DFT results

[PBE] (110)-oriented TiNbRu₂ surface (space group P4/mmm, No. 123), 8.6 Å film: work function Φ = 4.06 eV
[PET-OMat-S (machine-learned potential)] (010)-oriented WMn surface (space group Cmmm, No. 65), 12.8 Å film: γ_surf = 2.81 J/m²
[rev-vdW-DF2] CoPAs₂Cl₂ (space group C2, No. 5): unit-cell parameter a = 12.46 Å, unit-cell parameter b = 6.686 Å, c-axis lattice parameter = 6.826 Å, crystal density = 3.999 g/cm^3, mean nearest-neighbor separation = 2.254 Å, lattice angle β of the conventional cell = 114.9 degrees
[PBEsol] CaCu2Pt3 (space group Cmmm): V/N = 16.4 Å^3/atom
[PBE] (0001)-oriented AuAg₂ surface (space group P3̄m1, No. 164), 7.2 Å film: theoretical energy band gap = 0.00 eV
[PET-OMat-S+D3(BJ) (machine-learned potential)] Sc2In3AlN6 (space group P2/m): Voigt–Reuss–Hill shear modulus = 110.4 GPa, modulus of elasticity (Hill average) = 275.9 GPa, frequency of the highest optical mode at Γ in the computed cell = 641.2 cm⁻¹, energy relative to the composition-weighted average of Sc₅AlN₆ and In₅AlN₆ in their P2/m forms = 50.33 meV/atom, ν_VRH = 0.250, longitudinal sound velocity vl (polycrystalline) = 7.115 km/s
[HSE03] ordered Ge₀.₅Si₀.₅O₂ (space group Cmmm, No. 65): theoretical energy band gap = 4.84 eV
[PBEsol] Hf₂TaC₃ (space group Immm, No. 71): formation energy from the elements = -0.92 eV/atom
[PBEsol] YSc₂InN₄ (space group I4̄m2, No. 119), neutral Y_In defect, 32-atom cell, from the pure elements: defect formation energy = -4.11 eV
[HSE06@PBE] Al5GaP6 (space group P31m): theoretical energy band gap = 2.46 eV
[PBEsol] Zr₃GeO₈ (space group I4̄2m, No. 121), neutral Ge_Zr defect (8-fold site), 24-atom cell: theoretical largest eigenvalue gap in the neighborhood of the Fermi level = 2.119 eV, theoretical gap between the highest occupied and lowest unoccupied levels = 2.119 eV
[r²SCAN] half-Heusler TaFeSb (space group F-43m), (110) surface, 18.9 Å film (remark: doubtful): γ_surf = 2.24 J/m²